{"compound": "FeV2Ge", "space_group": "P2_1/m", "method": "r2SCAN meta-GGA", "mean Bader atomic volume of vanadium [Å^3]": 10.8, "mean Bader atomic volume of iron [Å^3]": 13.2, "mean Bader atomic volume of germanium [Å^3]": 17.2}
{"compound": "Sn3AlPt4Ca2", "space_group": "P-4m2", "method": "r2SCAN meta-GGA", "bandgap calculated with spin–orbit coupling (SOC) [eV]": 0.00}
{"compound": "Zn3YSb3", "space_group": "P6_3/mmc", "method": "r2SCAN+rVV10", "mean atoms-in-molecules (AIM) charge on Y [e]": 1.74, "mean atoms-in-molecules (AIM) charge on Zn [e]": 0.37, "mean atoms-in-molecules (AIM) charge on Sb [e]": -0.95}
{"compound": "Al2ZnAu2La", "space_group": "P-3m1", "method": "r2SCAN meta-GGA", "position of the reflectivity dip [nm]": 520, "dip reflectance [%]": 53}
{"compound": "In3Ag4Sr2", "space_group": "Cmce", "method": "r2SCAN meta-GGA", "real permittivity ε′ at 633 nm": -15, "imaginary permittivity ε″ at 633 nm": 13}
{"compound": "Sn2CaSb2", "space_group": "Cmcm", "method": "r2SCAN+rVV10", "N_3d(E_F) of Ca in states/(eV·Ca atom)": 0.16, "N_5s(E_F) of Sn in states/(eV·Sn atom)": 0.060, "N_5p(E_F) of Sn in states/(eV·Sn atom)": 0.22, "N_5s(E_F) of Sb in states/(eV·Sb atom)": 0.023, "N_5p(E_F) of Sb in states/(eV·Sb atom)": 0.37}
{"compound": "LaNiGa11", "space_group": "C2/m", "method": "r2SCAN meta-GGA", "plasma energy [eV]": 5.39, "root-mean-square Fermi velocity [×10⁵ m/s]": 7.42, "λ × ρ_0 [×10⁻¹⁶ Ω m²]": 13.5, "minimum plasma frequency [eV]": 4.87, "maximum plasma frequency [eV]": 5.71, "figure of merit ρλ along the optimal transport axis [×10⁻¹⁶ Ω m²]": 12.5}
{"compound": "MgY6Te8", "space_group": "Fm-3m", "method": "HSE06 hybrid DFT", "bandgap calculated with spin–orbit coupling (SOC) [eV]": 0.00}
{"compound": "Cs2RbCu2F7", "space_group": "I4/mmm", "method": "r2SCAN+U", "mean atoms-in-molecules (AIM) charge on Cs [e]": 0.91, "mean atoms-in-molecules (AIM) charge on Rb [e]": 0.90, "mean atoms-in-molecules (AIM) charge on Cu [e]": 1.44, "mean atoms-in-molecules (AIM) charge on F [e]": -0.80}
{"compound": "MoWTeSe3", "space_group": "P3m1", "method": "r2SCAN+rVV10", "m_e* [m₀]": 0.78}
{"compound": "CdTl2Br2F2", "space_group": "I4/mmm", "method": "r2SCAN+rVV10", "V_zz(Tl) [×10²¹ V/m²]": 5.92, "thallium electric field gradient (EFG) asymmetry parameter": 0.00, "V_zz(Cd) [×10²¹ V/m²]": -1.75, "cadmium electric field gradient (EFG) asymmetry parameter": 0.00, "V_zz(Br) [×10²¹ V/m²]": 13.6, "bromine electric field gradient (EFG) asymmetry parameter": 0.00}
{"compound": "SnRb2IBr5", "space_group": "I4mm", "method": "r2SCAN+rVV10", "convex hull distance ΔE_hull [meV atom⁻¹]": 10, "crystal binding energy relative to isolated atoms [eV/atom]": 2.88, "crystallographic density D_x [g/cm³]": 4.33, "heat of formation with spin-orbit effects included [eV/atom]": -1.320}
{"compound": "Bi2Y3Te", "space_group": "P-3m1", "method": "r2SCAN+rVV10", "formation enthalpy [eV/atom]": -1.30}
{"compound": "Ac3AsS5Cl2", "space_group": "Cc", "method": "r2SCAN+rVV10", "formation enthalpy [eV/atom]": -2.16}
{"compound": "PdCl5", "space_group": "P-1", "method": "r2SCAN+rVV10", "m_e* (6° from [1−10]) [m₀]": 1.6, "electron mass 17° off the c-axis [m₀]": 3.1, "m_e* (33° from [111]) [m₀]": 4.8}
{"compound": "NdPS", "space_group": "Pnma", "method": "r2SCAN shifted to the HSE06 gap", "remark": "4f levels left out", "calculated absorption threshold measured from the band-gap energy [eV]": 0.69, "lowest photon energy with direct absorption coefficient α_dir ≥ 10 μm⁻¹ [eV]": 2.88, "optical absorption coefficient for vertical transitions at a wavelength of 589 nm [per μm]": 6.2, "ideal solar cell efficiency for a 0.5 μm thick absorber with direct absorption only [%]": 13.9}